Within AM05, WZrSe3Te [P-3m1] is found to have a D(E) averaged from about 0.4 eV below to about 0.4 eV above E<sub>F</sub> of 0.256 states/eV per atom.

Within optB88-vdW, Ag2In3Sn [C2/m] is found to have a computed energy band gap of 0.0 eV.

Within r2SCAN meta-GGA, Al<sub>2</sub>Ga<sub>2</sub>S<sub>5</sub>Se [C2, #5] is found to have a bulk modulus B<sub>0</sub> of 96 GPa.

Within SevenNet-l3i5 (machine-learned potential), Ag2TeBr6 [R-3] (R-3 order with 33% unlike pairs) (remark: doubtful: it includes the strain energy of another functional's geometry) is found to have a ΔE relative to the R-3 ordered structure (67% unlike pairs) of 153.7 meV/atom.

Co<sub>2</sub>Al<sub>3</sub> [P-3m1, #164] was studied in DFT (PBEsol), where its D(E) averaged from about 0.2 eV below to about 0.2 eV above E<sub>F</sub> equals 0.785 states/eV per atom.

NiCr<sub>2</sub>S<sub>4</sub> [C2/m, #12] was studied in TASK, where its net magnetization equals 0.9 μ_B/atom.

W<sub>5</sub>Mo [C2/m, #12] ((100) biaxial strain, ε = +2.4%) was studied in r2SCAN meta-GGA, where its D(E) averaged from about 0.2 eV below to about 0.2 eV above E<sub>F</sub> equals 0.434 states/eV per atom, its strain-induced change in total energy equals 32.34 meV/atom and its avg. in-plane stress (+ = tension) equals 13.51 GPa.

PbZrSn<sub>2</sub>O<sub>7</sub> [P2<sub>1</sub>/m, #11] was studied in MACE-MPA-0 (machine-learned potential) (remark: without LO-TO splitting), where its maximum zone-center phonon frequency (no LO-TO splitting) equals 747 cm⁻¹.

Within DFT (PBEsol), AgSn2InTe4 [P2/m] is found to have a D(E) averaged from about 0.2 eV below to about 0.2 eV above E<sub>F</sub> of 0.383 states/eV per atom.

Within HSE06+D3, Sc4Se3Te3 [R-3m] (-1.5% biaxial strain in the (0001) plane) is found to have a computed minimum direct band gap of 1.839 eV, a strain-induced change in total energy of 4.269 meV/atom and an avg. in-plane stress (+ = tension) of -1.636 GPa.

B2 AgSc [Pm-3m, #221] ((001) biaxial strain, ε = -0.5%) was studied in PET-OMat-S (machine-learned potential) (remark: without LO-TO splitting), where its maximum zone-center phonon frequency (no LO-TO splitting) equals 160 cm⁻¹.

CoAl<sub>2</sub>Si<sub>2</sub> [C2/m, #12] was studied in MACE-MPA-0 (machine-learned potential), where its Voigt–Reuss–Hill shear modulus equals 53.53 GPa, its Hill-averaged Young's modulus equals 139.4 GPa, its Voigt-Reuss-Hill Poisson ratio ν<sub>VRH</sub> equals 0.302, its longitudinal wave velocity of the polycrystalline aggregate equals 6.847 km/s, its polycrystalline transverse sound velocity equals 3.648 km/s and its θ<sub>D</sub>^el equals 503.9 K.

PbAg<sub>2</sub>GeO<sub>4</sub> [I222, #23] (pressure: 12 GPa) was studied in mTASK, where its computed energy band gap equals 1.4 eV.

Within SG4, NbCu<sub>2</sub> [I4/mmm, #139] (constrained to the MoCu<sub>2</sub> lattice) is found to have an elastic stiffness coefficient c<sub>13</sub> of 182.1 GPa, an elastic stiffness coefficient c<sub>33</sub> of 278.9 GPa, an elastic stiffness coefficient c<sub>44</sub> of 130.0 GPa, a Voigt-Reuss-Hill Poisson ratio ν<sub>VRH</sub> of 0.353, a longitudinal wave velocity of the polycrystalline aggregate of 5.757 km/s and a polycrystalline transverse sound velocity of 2.740 km/s.

Within HSE06 hybrid DFT, RuSnSr₂O₆ [C2/m] is found to have a highest spin magnetic moment among all atomic sites of 1.571 μ_B.

BaIn<sub>2</sub>O<sub>4</sub> [I4/mmm, #139] was studied in r²SCAN+D3(BJ), where its heat of formation equals -2.1 eV/atom.